Calculated properties

We ran HSE06 at r2SCAN's lattice on S on C's site next to a vacancy of Si in 4H-SiC (P63mc) (4H polytype, charge -2, Cs symmetry) and found that its mean S–Si distance (defect S to 3 Si neighbours) is 2.175 angstrom.
We ran rev-vdW-DF2 on HF* → F* + H* on Al-terminated Al3Ti(110) with 15.0 F/nm² preadsorbed (A = 1.4 nm²) (remark: not checked against measurements; the surface itself rearranges; the layer rearranges into a lower form than its reference; the layer rearranges into a higher form than its reference, and a lower one may exist; an adsorbed state may be short-lived; the layer has a lower arrangement that the search missed; may include a further rebuilding of the surface) and found that its reaction energy relative to isolated adsorbed species, without coadsorbate interactions is -1.59 eV.
When the reaction SiH3CH3* → SiH2CH3* + H* on Ni/Si-terminated NiSi(111) precovered with 5.2 CH3 per nm² (1.16 nm² cell) is calculated with rev-vdW-DF2 (remark: not checked against measurements), the reaction energy relative to isolated adsorbed species, without coadsorbate interactions is -0.07 eV.
We ran r2SCAN+rVV10 on a bilayer of ZrSSe (S-Zr-Se from the bottom) on SnSe2 in AbC CbA stacking (sites lettered from the bottom, anions in capitals, strained to a common lattice) (remark: not checked against measurements) and found that its E_tot − E_tot(AbC AcB stacking) is 63.36 meV per unit cell, its distance from the top atomic plane of the lower layer to the bottom atomic plane of the upper layer is 3.694 angstrom and its electrostatic potential difference (vacuum above minus vacuum below) is -147.5 mV.
When an ordered monolayer of the phosphonic acid C4H11O3P (R-PO(OH)2 → RPO3* + H2, R = butyl) on bare Al(111) surface (4.15 molecules/nm², 2 per cell) is calculated with BEEF-vdW on rev-vdW-DF2 geometries (remark: not checked against measurements; a thicker slab binds a little more weakly), the reaction energy per molecule relative to the uncoated surface and gas-phase molecules (negative = favorable) is -3.23 eV.
When Hf-on-Si substitution near the interface between an orthorhombic Hf0.5Zr0.5O2(100) overlayer and amorphous SiO2 (5-coordinated site (all O) in amorphous SiO2, 1.0 Å away from interface 2) is calculated with DFT-HSE06 (remark: one site in one model; involves a charge at which the stack's own anions bond to each other; this method missed its lab check; includes rebonding), the mass-weighted distortion ΔQ (+2/0) is 11.6 amu^½ Å.
When the insertion channel of the gas-phase SiCl2 + NiCl2 reaction leading to Ni(SiCl3)Cl is calculated with ωB97X-D3(BJ) (remark: an atom bridges the metal and another atom in the product), the entropy of reaction at 298 K and 1 bar is -166.2 J/(mol K) and the ΣZPE(products) − ΣZPE(reactants) is 7.2 kJ/mol.
We ran dielectric-dependent r2SCAN hybrid on r2SCAN geometries on gallium replacing germanium at the Shockley partial of 90° character in Ge (Fd-3m) (Burgers vector 1/6⟨112⟩, line along ⟨110⟩, glide plane (111), core structure: glide set, with the single-period reconstruction, one defect per 16.1 Å of line) (remark: the same calculation in r2SCAN missed its lab check in Si; an electronic state is unsure) and found that its defect–dislocation interaction energy at defect charge q = -1, with attraction counted as positive is 0.23 eV.
When an Ni atom dissolved interstitially in amorphous ZnSnO3 (cell average, taking the minimum-energy configuration from each cell) is calculated with DD-PBE0 on r2SCAN geometries (remark: not checked against measurements; a learned potential made the glass; charge or spin leaves the guest in some cells), the trap level E_t − E_v (+2/+3) is 0.68 eV.
When the reaction SiH4* → SiH3* + H* on Si-terminated PtSi(011) (axes b < a < c) precovered with 3.8 CH3 per nm² (A = 1.58 nm²) is calculated with harmonic transition-state theory on optB88-vdW//rev-vdW-DF2 (remark: the same calculation in rev-vdW-DF2 missed its lab check on clean surfaces' barriers), the log10 of the forward rate constant in s⁻¹ at 200 °C is 4.4, the log10 of the forward rate constant in s⁻¹ at 300 °C is 5.6, the log10 of the forward rate constant in s⁻¹ at 400 °C is 6.5, the log10(k_rev/s⁻¹) at 300 °C, per site at unit coverages is -3.1 and the log10 of the reactive uptake coefficient at 300 °C, excluding site blocking by the layer is -5.4.
When an individual cobalt adatom on a two-monolayer pseudomorphic molybdenum film on Ta(110) is calculated with DFT-PBEsol (remark: not checked against measurements; the added element's arrangement is assumed), the hopping diffusion barrier E_hop along the lowest-barrier direction is 0.466 eV.
We ran DFT-r2SCAN on an N vacancy with added H near the interface of Si3N4 on the polar faces of GaN (1.4 Å into the amorphous Si3N4 from interface 2, the N face, (000-1), of GaN against Si3N4) (remark: one site in one model; a metastable level in HSE06; the passivant doesn't stay bonded at the defect; the same calculation in HSE06 missed its lab check) and found that its Fermi level position above the GaN VBM where the stable charge state changes between +1 and 0 is 0.48 eV.
When an O atom (neighbours Zn at 1.89 Å (which has 4 O), In at 2.06 Å (5 O), In at 2.10 Å (5 O)) in amorphous InGaZnO4 of low density (4.75 g/cm³) (defect-free, quenched sample 5, 1 eV broadening, energy scale calibrated to ZnO's measured peak) is calculated with LAK with a full core hole on r2SCAN geometries (remark: such values missed their lab check; a learned potential made the glass), the onset energy of the oxygen K-edge NEXAFS spectrum at the 0.25 Mb level is 531.32 eV, the normalized first moment of the O K-edge XAS spectrum over 528–548 eV is 538.14 eV, the X-ray absorption peak energy E_p (O K edge, 1st of 4 peaks) is 533.3 eV, the energy of the 2nd of 4 maxima in the oxygen K-edge X-ray absorption spectrum is 536.2 eV, the O K-edge absorption peak energy (3rd of 4 peaks) is 538.5 eV and the position of the 4th of 4 absorption peaks at the O K edge is 542.8 eV.
When an In atom (bonded to 6 O; 3.15 Å from the defect) at interstitial H (charge -1; as H on metal; nearest metals In at 1.8 Å, In at 1.9 Å, In at 3.1 Å, In at 3.3 Å and Ga at 3.4 Å) in amorphous 3:1:1 indium-gallium-zinc oxide is calculated with DFT-r2SCAN (remark: not checked against measurements; a learned potential made the glass; usually not the lowest form at this charge; without the cell's charged background, about 0.2 eV higher per unit of positive charge; with the core hole its sign may differ), the In 1s binding energy shift without final-state effects, relative to the In average in the defect-free film is -0.24 eV and the In 1s BE shift (initial state only, same atom, defective minus pristine) is 0.06 eV.
We ran ωB97M-V//r2SCAN+rVV10 on the reaction O-Zr(NMe2)3* + H2O → O-Zr(NMe2)2(OH)* + HNMe2 (co-reactant's ligand exchange; following O-H* + Zr(NMe2)4 → O-Zr(NMe2)3* + HNMe2; the grafted Zr is bonded to one O and two OH of the surface) on hydroxyl-covered (0001) face of hexagonal La2O3 with an areal density of 10.0 OH nm⁻² (surface supercell of 1.20 nm²) (remark: not checked against measurements) and found that its precursor-state adsorption energy before reaction (negative = bound) is -0.87 eV, its reaction energy from separated reactants to separated products is -0.67 eV, its reaction energy from separated reactants to adsorbed products, before desorption is -0.83 eV and its desorption energy of the gaseous product is 0.16 eV.
When a Zn atom (with a share of the trapped electrons; neighbours O at 1.93 and 1.97 Å; nearest metal Zn at 2.47 Å; 1.83 Å from the defect) at an O vacancy (charge 0; the missing O was bonded to 5 Zn; nearest metals Zn at 1.7 Å, Zn at 1.8 Å, Zn at 2.0 Å, Zn at 2.1 Å and Zn at 2.5 Å) in amorphous In-Zn oxide (In:Zn = 1:2) is calculated with HSE06 ΔSCF on r2SCAN geometries (remark: not checked against measurements; a learned potential made the glass; it may ionize in a larger cell), the zinc 2p core-level binding energy minus its mean value in the film without defects is 0.04 eV.
When an O vacancy near the interface of HfO2 on Ga-terminated GaAs(001) (2.3 Å into the amorphous HfO2 from interface 2, the lower cation-terminated (001) face of GaAs against HfO2, at a site bonded to 3 Hf) is calculated with DFT-r2SCAN (remark: one site in one model; one charge is only metastable; the defect moves or rebonds away from this site; a charge may be bound only by the small cell; the same calculation in HSE06 missed its lab check), the Fermi level position above the GaAs VBM where the stable charge state changes between +1 and 0 is 1.06 eV.
When the recoil ejection of Zn(SH) from the surface of zinc-blende ZnS(110), with one H2S for each top Zn, a third of them split into SH and H (10.83 eV center-of-mass recoil of Zn(SH) along the outward normal, with its Zn atom 2.71 Å below the highest atom and 3 Zn-S bonds to the substrate, cell area 1.22 nm², T = 0 K, one trajectory) is calculated with r2SCAN molecular dynamics, the restoring force on Zn(SH) at 275.52 fs is 0.42 eV/Å.
We ran r2SCAN+rVV10 on initially bare Si(111), with adatoms and rest atoms (2×2), after adsorbing 5.2 Cl per nm² (1.53 nm² cell) (remark: a rebuilt layer, which a real surface needn't reach; this method missed its lab check on level shifts) and found that its change in the vacuum level from the unmodified surface, with potentials aligned deep in the slab is 0.65 eV.
When a vertical heterostructure of one PtS2 monolayer on one polar α-In2Se3-type Al2Te3 monolayer (30°-twisted 2×2-on-√3×√3 heterostructure, misfit strain in the polar layer, its octahedral side in contact, its dipole directed away from PtS2) is calculated with optB86b-vdW (remark: not checked against measurements), the CB offset of PtS2 measured from the polar layer's CB edge is 0.296 eV and the conduction band minimum of PtS2 relative to the vacuum level below the polar layer is -3.256 eV.
When the gas-phase protolysis Rh(hfac)(CO)2 + CH3OH → Rh(CH3O)(CO)2 + Hhfac (Hhfac: hexafluoroacetylacetone (enol), hfac: hexafluoroacetylacetonate) is calculated with collision-limit rate theory on ωB97M-V//ωB97X-D3(BJ) (remark: this method missed its lab check on rates; no saddle was found, and the real rate may be far lower), the log10 k_∞ at 100 °C (upper limit, k_∞ in cm³ molecule⁻¹ s⁻¹) is -30.7, the log10 k_∞ at 200 °C (upper limit, k_∞ in cm³ molecule⁻¹ s⁻¹) is -25.7, the log10 k_∞ at 300 °C (upper limit, k_∞ in cm³ molecule⁻¹ s⁻¹) is -22.5 and the log10 k_∞ at 400 °C (upper limit, k_∞ in cm³ molecule⁻¹ s⁻¹) is -20.2.
We ran optB88-vdW//rev-vdW-DF2 on the reaction Rh(acac)(cod)* → Rh(cyclo[CCH2CH2CHCHCH2CH2CH])(acac)* + H* on Rh(211) precovered with 11.2 H per nm² (1.78 nm² cell, acac: acetylacetonate, cod: 1,5-cyclooctadiene) (remark: the same calculation in rev-vdW-DF2 missed its lab check on clean surfaces' barriers; the clean surface was searched harder than the layer; it binds differently on the clean surface) and found that its change in apparent activation energy relative to the clean surface, both measured from the gas phase is 1.24 eV.
We ran RPBE on Pd diffusion along the Σ7 (21-30)[0001] symmetric tilt grain boundary in hcp Ru (remark: the same calculation in r2SCAN missed its lab check) and found that its energy change on segregation from the lowest-energy site in bulk Ru (negative if energetically favourable) is -0.79 eV.
We ran HSE06 on r2SCAN geometries on a Ga atom (bonded to 5 O; to 4 O without the defect; 3.37 Å from the defect) at interstitial H (charge -1; as a hydroxyl; nearest metals Ga at 2.5 Å, Ga at 2.5 Å, Ga at 2.5 Å, Zn at 2.6 Å and Ga at 3.2 Å) in amorphous gallium zinc oxide with an atomic Ga:Zn ratio of 5:1 (remark: such values missed their lab check; a learned potential made the glass; metals trap two of the electrons) and found that its quadrupole interaction constant C_Q of the ⁷¹Ga nucleus is -21.8 MHz.
We ran HSE06 on r2SCAN geometries on a Zn atom (bonded to 4 O; to 5 O without the defect; 2.47 Å from the defect) at an O vacancy holding one H (charge +1; as H on metal; the missing O was bonded to 3 In and 1 Zn; nearest metals In at 2.2 Å, In at 2.5 Å, Zn at 2.5 Å, In at 2.5 Å and In at 3.0 Å) in amorphous 1:3:6 indium-gallium-zinc oxide (remark: such values missed their lab check; a learned potential made the glass) and found that its ⁶⁷Zn C_Q is 21.6 MHz.
When the elementary step Al(Me-amd)(CH3)2* → Al(CH3)2* + Me-amd* on the Al-terminated Ni2Al3(10-11) surface (Me-amd: N,N'-dimethylacetamidinate) is calculated with optB88-vdW//rev-vdW-DF2 (remark: this method puts whole depositions too far uphill), the reaction energy relative to isolated adsorbed species, without coadsorbate interactions is 0.09 eV.
We ran HSE06 on r2SCAN geometries on an In atom (bonded to 6 O; 3.81 Å from the defect) at an O vacancy (charge +2; the missing O was bonded to 2 In and 2 Zn; nearest metals Zn at 2.2 Å, In at 2.3 Å, In at 2.5 Å, Zn at 2.5 Å and In at 3.4 Å) in amorphous 10:1:1 indium-gallium-zinc oxide (remark: such values missed their lab check, which had only other elements; a learned potential made the glass; the sign means little, as η is near 1) and found that its ¹¹⁵In NQCC (C_Q) is -211 MHz.
When an In atom (bonded to 6 O; 3.48 Å from the defect) at an O vacancy holding two H (charge +2; as one H on metal and a hydroxyl; the missing O was bonded to 3 Ga; nearest metals Ga at 1.9 Å, Ga at 2.2 Å, Ga at 2.3 Å, In at 3.5 Å and Ga at 3.7 Å) in amorphous In-Ga oxide (In:Ga = 1:5) is calculated with DFT-r2SCAN (remark: not checked against measurements; a learned potential made the glass; without the cell's charged background, about 0.2 eV higher per unit of positive charge; with the core hole its sign may differ), the In 1s binding energy shift without final-state effects, relative to the In average in the defect-free film is 0.14 eV and the In 1s BE shift (initial state only, same atom, defective minus pristine) is -0.11 eV.
We ran RPBE on rescaled r2SCAN geometries on interstitial N in V2AlC (P63/mmc) (under 1 bar each of NH3 and H2, if no compound forms) (remark: not checked against measurements; beyond the dilute limit, so only a formal value) and found that its log10 of the equilibrium concentration of dissolved N in atoms per host atom at 400 °C is -1.6 and its log10 of the equilibrium concentration of dissolved N in atoms per host atom at 800 °C is -0.6.
We ran HSE06 ΔSCF on r2SCAN geometries on a Ga atom (with a share of the trapped electrons; neighbours O at 1.89, 1.91 and 1.98 Å; nearest metal Ga at 2.52 Å; 1.63 Å from the defect) at an O vacancy (charge 0; the missing O was bonded to 2 Ga and 1 Zn; nearest metals Ga at 1.5 Å, Ga at 1.6 Å, Zn at 2.7 Å, Ga at 3.0 Å and Ga at 3.5 Å) in amorphous 1:4:1 indium-gallium-zinc oxide (remark: not checked against measurements; a learned potential made the glass) and found that its gallium 2p core-level binding energy minus its mean value in the film without defects is -0.34 eV.
When SiH3CH3 adsorbed on Si-terminated Mo3Si(110) precovered with 8.9 Si per nm² (1.35 nm² cell) is calculated with optB88-vdW//rev-vdW-DF2 (remark: the same calculation in rev-vdW-DF2 missed its lab check on clean surfaces; it binds differently on the clean surface), the change in adsorption energy relative to the clean surface (positive = weaker binding) is 0.83 eV.
We ran a mean-field microkinetic model on rev-vdW-DF2 (worse than guessing on published processes) on thermal ALD of Ni2Si on Ni-terminated δ-Ni2Si(100) (axes b < a < c) from Ni(EtCp)2, then SiHCl3, then H2 (doses: 10 Pa for 2 s then 100 Pa for 10 s then 100 Pa for 10 s, with 5 s purges) (remark: this model missed its lab check; growth from the precursor alone may be false; the model has no sink for the precursor's carbon, so any that stays limits growth; by-products leave only because the model's crowding weakens their binding; unlimited, CVD-like growth from an endless supply of gas, with solid C favoured) and found that its net Ni growth per cycle at 300 °C is 0.36 atoms/nm² and its net Si growth per cycle at 300 °C is 0.18 atoms/nm².